Computed values

| Compound | Symmetry | System | Functional | Cell length a [Å] | c lattice constant [Å] | ρ_calc [g/cc] | avg. NN distance rNN [Å] | Minimum first-shell coordination distance d_min of S [Å] | Maximum distance from S to its first-shell neighbors [Å] |
|---|---|---|---|---|---|---|---|---|---|
| CdHgSSe | R3m | +1.6% uniaxial strain along [0001] | DFT-PBEsol | 4.214 | 21.04 | 6.526 | 2.567 | 2.536 | 2.573 |